Calculated properties

- (221) CsCl-type RhIn surface [#221]: r2SCAN surface energy σ 1.4 J/m²
- (0001) Ti₃Zn₂N₂ surface [#164]: r2SCAN work function Φ 4.4 eV
- Ti4W8Au3 [I4/mmm]: r2SCAN, at 300 K with vibrations vibrationally corrected r²SCAN volume at room temperature 16.24 Å³/atom
- LiY(CN2)2 [Pbcn]: HSE06 calculated smallest direct gap 4.78 eV, calculated band gap including spin-orbit coupling 4.68 eV
- (10-11) KXe₃₄Cl surface [#187]: r2SCAN+rVV10 surface energy σ 0.1 J/m²
- 3R β-indium sesquiselenide: the study of doping limits (r2SCAN+rVV10, against HSE06's band edges) p-type doping limit above the VBM 0.55 eV, n-type Fermi-level pinning position below the conduction band edge -0.88 eV
- CsRbC2O4 [Pnma]: r2SCAN+rVV10 bulk modulus B 33 GPa
- (101) PrNiGe₃ surface [#65], NSP calculation: r2SCAN surface energy σ 1.2 J/m²
- Li₂TiSnO₂(AsO₄)₂ [#11]: r2SCAN+rVV10 heat of formation -2.1 eV/atom
- Ge₄SiS₆ [#9]: r2SCAN+D4 magnetic moment 0.0 Bohr magnetons per atom
- SnAs₂O₇ [#5], neutral v_O defect: r2SCAN change in net spin moment caused by a single vacancy 0.00 μB
- (0001) Ta₂CSe₂ surface [#164]: r2SCAN surface energy σ 0.0 J/m²